rev-vdW-DF2 gives the loss of Cl from Al(N(CH3)2)Cl* forming Al(N(CH3)2)* and Cl* over Al3Ta(110) (Al-terminated) (remark: this method missed its lab check; the top lies below the separated reactants or products) an ETS − EIS, with the adsorbed reactant as initial state of 0.70 eV.

r2SCAN+rVV10 gives Be and Ti co-doped wurtzite AlN (12.5% and 12.5% of cation sites, respectively) (stress-free, one quasi-random Al36Be6Ti6N48 cell) an average Born effective charge of Al perpendicular to the c axis of 2.62 e, an average Born effective charge of Al, ∥ c of 2.79 e, an average Born effective charge of Ti perpendicular to the c axis of 3.45 e, an average Born effective charge of Ti, ∥ c of 3.97 e, an average Born effective charge of Be perpendicular to the c axis of 1.82 e and an average Born effective charge of Be, ∥ c of 1.92 e.

DFT-r2SCAN gives an In atom (with a share of the trapped electrons; neighbours O at 2.20, 2.22 and 2.24 Å; nearest metal Zn at 2.96 Å; 3.88 Å from the defect) at interstitial H (charge -1; as a hydroxyl; nearest metals Zn at 2.3 Å, Ga at 2.3 Å, In at 2.5 Å, Ga at 2.8 Å and In at 2.8 Å) in amorphous InGaZnO4 cooled from the melt at 3 K/ps (remark: not checked against measurements; a learned potential made the glass; it may ionize in a larger cell; metals trap two of the electrons, and in HSE06 such forms are almost never as stable as charge +1; without the cell's charged background, about 0.2 eV higher per unit of positive charge; with the core hole its sign may differ) an initial-state In 1s core-level shift (CLS) from the mean In binding energy in the defect-free film of 0.19 eV and an initial-state In 1s core-level binding energy shift relative to the same atom in the defect-free structure of -0.27 eV.

r2SCAN ΔSCF gives niobium incorporated on the silicon sublattice in β-silicon nitride (charge +1, atom: Si with 4 N at 1.72 to 1.75 Å, 3.0 Å from the defect) (remark: such values missed their lab check; the frozen core may make Si's shifts 10 to 20% too large) a Si 2p core-level shift relative to the perfect crystal of 0.57 eV, an initial-state Si 2p binding-energy shift with respect to the pristine crystal of 0.63 eV and a final-state contribution to the Si 2p core-level shift relative to the perfect crystal of -0.06 eV.

PBEsol (partly with r2SCAN force constants) + T-matrix and Boltzmann transport predicts that selenium incorporated on the arsenic sublattice in cubic aluminum arsenide (charge +1, no free-carrier scattering, 1e20 defects/cm³) (remark: the same calculation in r2SCAN missed its lab check on dopants that give free carriers; the change in the bonds probably reaches beyond the atoms calculated) has a κL (300 K, defect mass perturbation only) of 70.2 W/m·K.

r2SCAN+rVV10 predicts that Zn(iPr)2 adsorbed on bare Cu(111) (coverage 0.67 per nm², intact) (remark: at best metastable, as a reacted form is lower in r2SCAN+rVV10) has a q_ads (Bader, net) of -0.02 e and a work function change upon adsorption of -0.45 eV.

ωB97X-D3(BJ) gives the oxidative addition (OA) saddle point of the gas-phase reaction Mo(CO)5 + CH3OH → MoH(CH3O)(CO)5 (singlet path) an unsigned imaginary frequency νi of 1119 cm^-1, a C–H distance for the extra bond between the two reactants of 1.70 Å, a Mayer bond order of the additional C–H bond between the two reactants of 0.20 and a Σq_Hirshfeld (atoms of reactant 1) of 0.23 e.

DFT (LDA) predicts that polar orthorhombic (Pca21) ZrO2 with Y on 6.25% of the cation sites, Ti on 3.12% of the cation sites and compensating vacancies on 1.56% of the O sites (stress-free, one quasi-random Zr29Y2TiO63 cell, single domain, axis 1 the long one and 3 along the polarization as counted from fluorite) (remark: not checked against measurements) has a piezoelectric stress coefficient e31 of -0.78 C/m², a piezoelectric stress coefficient e32 of -1.50 C/m², a piezoelectric stress coefficient e15 of -0.06 C/m² and a piezoelectric stress coefficient e24 of 0.83 C/m².

r2SCAN-D4/SMD//B3LYP-D4 predicts that Ge–Ge bond cleavage in the SiGe cluster model Ge(SiH3)2(OH)-GeH3 by HF2⁻ in aqueous solution (3 further explicit waters, etchant at 1 mol/L, an alternative to the lowest path found, direct path with no adduct) (remark: this method missed its lab check; ωB97M-V's barriers for Ge and SiGe are far above those from measured etch rates) has an activation free energy at 25 °C (largest rise from the reactants or any earlier minimum) of 136.1 kJ mol⁻¹.

PBE0-D3(BJ)//ωB97X-D3(BJ) gives the gas-phase DEA channel Ni(CO)(PH3) + e⁻ → Ni(PH3)⁻ + CO (remark: not checked against measurements; the double hybrid and the other functionals disagree) a thermochemical onset at 0 K of 1.70 eV.

ωB97M-V//ωB97X-D3(BJ) gives the gas-phase ion-pair formation e⁻ + HfCl4 → HfCl3⁺ + Cl⁻ + e⁻ (remark: not checked against measurements) a thermochemical onset at 0 K of 9.42 eV.

DFT-PBEsol predicts that L21 Ni2CuSb (r2SCAN structure) (remark: the lattice has imaginary phonons at 295 K in one or more functionals) has a Sharvin conductance per unit area through the (001) plane of 0.997 ×10¹⁵ S/m², a Sharvin conductance per unit area through the (110) plane of 0.971 ×10¹⁵ S/m² and a Sharvin conductance per unit area through the (111) plane of 0.980 ×10¹⁵ S/m².

RPBE on rescaled r2SCAN geometries gives a freestanding NW (wire axis ∥ [110], D = 0.57 nm) of titanium nitride (space group Fm-3m, cubic) (8 atoms per repeat, as Ti4N4) a largest local magnetic moment on any atom of 0.60 μB, a lowest site magnetic moment (largest moment taken as positive) of -0.60 μB and a Σμ_i over all atoms in the 8-atom cell of 0.00 μB.

HSE06+rVV10 on r2SCAN+rVV10 geometries gives 1T-SnS2 monolayer, free-standing, with adjacent upper-face and lower-face S vacancies at minimum separation and one Pt atom (remark: the same calculation in r2SCAN+rVV10 missed its lab check) an E_ads at the most favorable site, referenced to the isolated atom, positive for binding of 6.43 eV, a relative energy of the permeation transition state (reference: isolated atom) of -4.31 eV, an energy of the lowest-energy site referenced to the adatom on the pristine sheet of -1.78 eV and an ETS for penetration vs. adatom on the pristine sheet of 0.34 eV.

G0W0@r2SCAN + r2SCAN relaxation energies gives the copper interstitial in B-niobium(V) oxide (space group C2/c, monoclinic) (remark: a lower state may be missing; less sure for a partly filled d or f shell; the host's gap is unsure; not converged with the cell's size; not checked against measurements) a transition level ε(2+/+) measured from the VBM of 2.70 eV.

RPBE predicts that the Σ25 (430)[001] symmetric tilt grain boundary in CsCl-type RhAl (remark: not checked against measurements; may depend on the cell's size) has a separation energy of 2.31 J/m^2.